amorphous In-Ga-Zn oxide (In:Ga:Zn = 2:3:1), In atom (bonded to 5 O; 3.66 Å from the defect) at an O vacancy holding one H (charge +1; as H on metal; the missing O was bonded to 2 In and 2 Ga; nearest metals Ga at 1.9 Å, Ga at 2.4 Å, In at 2.4 Å, In at 2.8 Å and In at 3.4 Å) | r²SCAN (remark: not checked against measurements; a learned potential made the glass; without the cell's charged background, about 0.2 eV higher per unit of positive charge; with the core hole its sign may differ) | initial-state In 1s binding energy relative to the average for indium in the defect-free film 0.16 eV | initial-state ΔBE(In 1s) vs. the same atom without the defect -0.03 eV
wurtzite GaN (space group P63mc), Fe on Ga's site next to interstitial F, net spin 3 μB at charge +1 and 4 μB at charge 0, in a metastable form at charge +1 | r²SCAN (remark: the same atoms are lower as another defect; the pair isn't bound at some charges; one charge would lose its carrier to a band; such values missed their lab check) | effective vibrational energy ħΩ of the charge +1 state along the +1/0 configuration coordinate 30 meV | Franck–Condon relaxation energy in charge state 0 after a vertical transition from charge state +1 0.26 eV | HR factor, q = 0, starting at the q = +1 geometry 4.3 | effective vibrational energy ħΩ of the charge 0 state along the +1/0 configuration coordinate 43 meV | photoluminescence linewidth at 0 K for recombination of a conduction-band electron with the defect in charge state +1 0.34 eV